ordered In₀.₄Ga₀.₆P₀.₈As₀.₂ [Cm] (+1% uniaxial strain along [100]) was studied in MACE-MPA-0 (machine-learned potential), where its cell volume per atom equals 23.8 A^3/atom. AuAgLi₂Sb₄ [P1] was studied in PET-MAD-S 1.6 (machine-learned potential), where its cell volume per atom equals 25.1 A^3/atom.